DFT results

B3LYP-D4/C-PCM predicts that silicon nitride Si-N scission by HF2⁻ with NH4⁺ (aqueous, cluster model Si(OH)2F-NHSiH3) (associative mechanism, 3 additional explicit waters, preformed etchant complex at 1 mol/L) (remark: this method missed its lab check; ωB97M-V's Si-N barriers are far below those from measured etch rates) has a Gibbs energy rise at 25 °C (between the two points that set ωB97M-V's barrier) of 43.7 kJ/mol.
LDA gives a 6-layer stack of BN in Ab Bc Ab Bc Ca Bc stacking (anion positions in capital letters, lowest atomic plane first) (remark: not checked against measurements) a valence band maximum relative to the vacuum above of -5.988 eV and a conduction band minimum relative to the vacuum above of -1.974 eV.
HSE06 gives an In vacancy near the Al2O3/cation-terminated In0.5Ga0.5As(001) interface (9.3 Å into the In0.5Ga0.5As from interface 2, the lower cation-terminated (001) face of In0.5Ga0.5As against Al2O3, at a site bonded to 4 As) (remark: one site in one model; this method missed its lab check) an effective correlation energy U (charge -2) of 0.28 eV.
HSE06 gives N substituting for O near the a-SiO2/a-InGaZnO4 interface (site with 1 In, 1 Si and 1 Zn neighbors in amorphous SiO2, 0.3 Å away from interface 1) (remark: one site in one model; includes a wider rearrangement of the stack; not converged with the cell's size; this method missed its lab check) an effective correlation energy U (charge +2) of -0.69 eV, an effective correlation energy U (charge +1) of 0.78 eV and an effective correlation energy U (charge 0) of -0.01 eV.
TASK gives V_Ga near the SiO2/Al0.25Ga0.75N interface on the polar faces of Al0.25Ga0.75N (5.8 Å deep in Al0.25Ga0.75N, measured from interface 1 (metal-polar (0001) face of Al0.25Ga0.75N against SiO2), 4 N neighbours) (remark: one site in one model; a broken-symmetry spin state; the same calculation in HSE06 missed its lab check) an effective correlation energy U (charge 0) of 0.72 eV.
r²SCAN ΔSCF on r²SCAN+rVV10 geometries gives a surface O atom (bonded to 3 Cu, and to Si of the adsorbate; level with the adsorbate-free surface's top heavy atom) beside reacted SiH2Cl2 (split into ClH2Si (on Cu and O) and Cl (on Cu)) on clean (111) surface of Cu2O (surface concentration Γ = 0.81 nm⁻²) (remark: its lab check passed, but had no case like this; another termination may be more stable; the surface is metastable, as it has a lower form; includes a rearrangement of the slab; other products may be lower) a core-level O 1s binding energy (from the vacuum level of the adsorbate-free surface, calibrated to one measured line) of 537.23 eV, a core-level O 1s binding-energy shift (relative to the substrate's own line) of 1.50 eV, an initial-state part of the O 1s shift (relative to the substrate's own line) of 0.66 eV and a final-state (screening) part of the O 1s shift (relative to the substrate's own line) of 0.84 eV.
DD-PBE0 on HSE06 geometries predicts that Rh on Ge's site in rutile GeO2 [P42/mnm] (charge 0, spin 1/2, about D2h symmetry, nucleus: O with 3 Ge at 1.87 to 1.92 Å, 3.46 Å from the atom with the most spin, mean of 4 alike) has an isotropic ¹⁷O hyperfine coupling a of 0.92 MHz, an axial ¹⁷O hyperfine coupling b (A∥ = a + 2b) of 0.27 MHz, a quadrupole coupling eQVzz/h of ¹⁷O of 7.96 MHz and a net spin on the atom (in its Voronoi cell) of 0.001 electrons.
RPBE//rev-vdW-DF2 predicts that the reaction Ti(C6H6)2* → Ti(cyclo[CCHCHCHCHCH])(C6H6)* + H* on N/Ti-terminated TiN(100) (remark: this method puts whole depositions too far uphill) has a reaction energy (each species adsorbed separately) of 0.66 eV.
HSE06 on r²SCAN geometries predicts that an In atom (bonded to 6 O; 3.28 Å from the defect) at an O vacancy with one H 3.5 Å away (charge -1; as H on metal; the missing O was bonded to 2 In and 1 Ga; the metals nearest to the vacant site are In at 1.7 Å, In at 1.8 Å, In at 2.1 Å, In at 3.0 Å and In at 3.6 Å) in a-InGaZnO (In:Ga:Zn = 4:1:1) (remark: such values missed their lab check, which had only other elements; a learned potential made the glass; it may ionize in a larger cell; metals trap two of the electrons, and in HSE06 such forms are almost never as stable as charge +1; the sign means little, as η is near 1) has a quadrupole coupling C_Q of ¹¹⁵In of 226 MHz.
r²SCAN ΔSCF on r²SCAN+rVV10 geometries predicts that a C atom (bonded to 3 H and N, and to Zr of the surface) of intact adsorbed HfCp(NMe2)3 on clean monoclinic ZrO2(-111) slab (surface concentration Γ = 0.75 nm⁻²) (remark: not checked against measurements) has a core-level C 1s binding-energy shift (relative to C bonded to 3 H and N in gaseous HfCp(NMe2)3) of -0.03 eV.
LAK on r²SCAN geometries gives an O atom (bonded to 2 Ga and 1 Zn; 2.85 Å from the defect) at an O vacancy holding one H (charge -1; as H on metal; the missing O was bonded to 3 Ga; nearest metals Ga at 1.7 Å, Ga at 1.8 Å, Ga at 2.2 Å, Zn at 2.9 Å and Ga at 3.1 Å) in amorphous Ga-Zn mixed oxide with a molar Ga-to-Zn ratio of 2:1 (remark: such values missed their lab check; a learned potential made the glass; metals trap two of the electrons; the sign means little, as η is near 1) a quadrupole coupling C_Q of ¹⁷O of 4.07 MHz.
BEEF-vdW on rescaled rev-vdW-DF2 geometries predicts that As in place of one Ti atom 4.2 Å below the Si-terminated C49-TiSi2(021) surface (axes a < c < b) (remark: the same calculation in rev-vdW-DF2 missed its lab check on pure metals; the real surface would probably be partly covered by its own adatoms; reference state: metastable, as a structure with a displaced host atom lies lower) has a segregation energy (from the like site 4.5 Å deep, negative if this site is favored) of 0.17 eV.